{"compound": "monoclinic Sc4PTeSeS", "space_group": "P2/m, No. 10", "method": "PET-OMAD-S (machine-learned potential)", "minimum optical phonon frequency ω_min at the Γ point (imaginary modes negative) [cm^-1]": 95.75}
{"compound": "Pt3PdNi4", "space_group": "P4mm", "method": "DFT (PBEsol)", "minimum optical phonon frequency ω_min at the Γ point (imaginary modes negative) [cm^-1]": 60.07}
{"compound": "cubic MnSTe", "space_group": "F-43m, No. 216", "method": "vdW-DF-cx", "minimum optical phonon frequency ω_min at the Γ point (imaginary modes negative) [cm^-1]": 105.0}
{"compound": "tetragonal NaMgSb", "space_group": "P4/nmm, No. 129", "system": "+1% uniaxial strain parallel to [110]", "method": "DFT (PBEsol)", "minimum optical phonon frequency ω_min at the Γ point (imaginary modes negative) [cm^-1]": 73.43}
{"compound": "orthorhombic Al2ZrO5", "space_group": "Cmcm, No. 63", "method": "HISS", "minimum optical phonon frequency ω_min at the Γ point (imaginary modes negative) [cm^-1]": -63.53}
{"compound": "trigonal Cd2Zn6S5Te3", "space_group": "P3m1, No. 156", "method": "PET-MAD-S 1.6 (machine-learned potential)", "minimum optical phonon frequency ω_min at the Γ point (imaginary modes negative) [cm^-1]": 20.80}
{"compound": "MgPt2", "space_group": "Pnma", "method": "EAM (force field)", "minimum optical phonon frequency ω_min at the Γ point (imaginary modes negative) [cm^-1]": 24.08}
{"compound": "rhombohedral NaLiGe2Cl6", "space_group": "R3, No. 146", "method": "DFT (PBEsol)", "minimum optical phonon frequency ω_min at the Γ point (imaginary modes negative) [cm^-1]": 48.93, "direction-averaged optical dielectric constant": 3.583, "directionally averaged long-wavelength refractive index": 1.893, "optical birefringence (extraordinary minus ordinary)": -0.003}
{"compound": "TiZnIn2", "space_group": "P4/mmm", "method": "HSE06 hybrid DFT", "minimum optical phonon frequency ω_min at the Γ point (imaginary modes negative) [cm^-1]": 100.2}
{"compound": "orthorhombic KCNTe", "space_group": "Pbcm, No. 57", "method": "DFT (PBEsol)", "remark": "doubtful", "minimum optical phonon frequency ω_min at the Γ point (imaginary modes negative) [cm^-1]": 33.85}
{"compound": "ZrInAl2", "space_group": "P4/mmm", "method": "DFT (PBEsol)", "minimum optical phonon frequency ω_min at the Γ point (imaginary modes negative) [cm^-1]": 126.0}
{"compound": "orthorhombic Cs2MgCdAg2S4", "space_group": "C222, No. 21", "method": "SevenNet-0+D3(BJ) (machine-learned potential)", "minimum optical phonon frequency ω_min at the Γ point (imaginary modes negative) [cm^-1]": 27.39}
{"compound": "trigonal Ca3Cu2Hg2P4", "space_group": "P-3m1, No. 164", "method": "r2SCAN meta-GGA", "minimum optical phonon frequency ω_min at the Γ point (imaginary modes negative) [cm^-1]": 31.69}
{"compound": "tetragonal MnCoPd2Fe8", "space_group": "I4mm, No. 107", "method": "MACE-MPA-0 (machine-learned potential)", "minimum optical phonon frequency ω_min at the Γ point (imaginary modes negative) [cm^-1]": 104.2}
{"compound": "Sr7Bi3O2", "space_group": "I4/mmm", "method": "MACE-MPA-0 (machine-learned potential)", "minimum optical phonon frequency ω_min at the Γ point (imaginary modes negative) [cm^-1]": 31.49}
{"compound": "Ca2PdAu3Cd2", "space_group": "P3m1", "method": "DFT (PBEsol)", "minimum optical phonon frequency ω_min at the Γ point (imaginary modes negative) [cm^-1]": 49.19}